First-principles data

HSE06+D3 predicts that W3Se4STe (P1) has an E_mix (ref. W₃S₅Te and W₃Se₅Te, both Cm) of 1.837 meV per atom.